{"compound": "one Se atom on free-standing monolayer h-BN with a four-atom hole (one B and its three neighbours)", "method": "r²SCAN+rVV10", "remark": "not checked against measurements; roughly relaxed, and needn't be a minimum or a saddle", "total energy referenced to the isolated atom, held at the widest channel's constriction [eV]": 1.76}